Calculated properties

formula & space group & theory & mean imaginary dielectric constant ε₂ due to interband transitions at wavelengths of 800 to 2500 nm \\
\hline
Ti4AuGeN2 & P-6m2, #187 & r2SCAN & 47 \\
Au-Zn-Ga compound Au4ZnGa & Cmc21, #36 & r2SCAN & 62 \\
Ba-Al-Sn compound Ba2AlSn2 & Ibam, #72 & r2SCAN & 8.3 \\
vanadium copper antimonide (VCuSb) & I4/mmm, #139 & r2SCAN & 23 \\
yttrium silver silicide (YAg2Si2) & I4/mmm, #139 & r2SCAN & 27 \\
Ag3Sc3AlSe8 & R-3m & r2SCAN & 2.0 \\
Ba-Pd-Au-Bi compound Ba2Pd6AuBi & R-3, #148 & r2SCAN & 35 \\
lanthanum rhodium selenide (La2RhSe) & Cmcm, #63 & r²SCAN+rVV10 & 15 \\
titanium vanadium zinc carbide (TiV3Zn2C2) & P3m1, #156 & r2SCAN & 35 \\
tantalum nickel phosphide (TaNi4P2) & P42/mnm, #136 & r2SCAN & 46 \\
Sc4Bi2AsTe & P2/m, #10 & r²SCAN+rVV10 & 11 \\
Ag2As3Se6 & C2/m & r2SCAN & 8.2 \\
Ra2LuPoO6 & Fm-3m, #225 & r2SCAN & 0.01 \\
rhodium niobium silicide (Rh2NbSi) & P4/mmm, #123 & r2SCAN & 24 \\
Ta-Rh-Pt compound Ta2Rh2Pt & C2/m, #12 & r2SCAN & 52 \\
Ag-Au-Zn compound Ag2Au6Zn3 & C2/m, #12 & r2SCAN & 36 \\
barium aluminum silicide (Ba2Al2Si3) & C2/m, #12 & r2SCAN & 10 \\
calcium silver antimonide (CaAg3Sb2) & Immm, #71 & r2SCAN & 13 \\
TaNbRuPt & Pmmm & r2SCAN & 24 \\
Sr2Sc4As3O2 & I4/mmm, #139 & r2SCAN & 12 \\
gadolinium ruthenium germanide (GdRu2Ge2) & I4/mmm, #139 & r2SCAN & 18 \\
calcium gold aluminum silicide (Ca2Au2Al6Si3) & I4mm, #107 & r2SCAN & 32 \\
tantalum niobium germanide (TaNb14Ge) & P4/mmm, #123 & r2SCAN & 51 \\
Ca3Ag2Sn4 & C2/m & r2SCAN & 11 \\